Simulation summary

Crystal  System  Functional  Remark  Phonon frequency f_50 at 50% of the accumulated κph [THz]  Phonon mean-free-path threshold below which 50% of heat conduction occurs [nm]
zinc-blende boron phosphide  ruthenium-for-boron substitution, charge +1, no free-carrier scattering, 1e20 defects/cm³, 300 K, relaxation-time approximation  HSE06 (partly with r²SCAN force constants) + T-matrix and Boltzmann transport  the same calculation in r2SCAN missed its lab check on dopants that give free carriers; from a small supercell, whose images affect the defect strongly  5.9  110